Crystal & Functional & Molecular dipole moment [D] & ε$_{HOMO}$ [eV] & Calculated H-L gap [eV] & Zero-point vibrational correction [kJ/mol] & Standard-state entropy at 298 K [J/(mol K)] & Harmonic wavenumber of the strongest infrared band [cm⁻¹] \\
\hline
gaseous AlH2(NiPr2) & PBE0-D3(BJ) & 1.30 & -6.35 & 5.55 & 548.2 & 423 & 1924 \\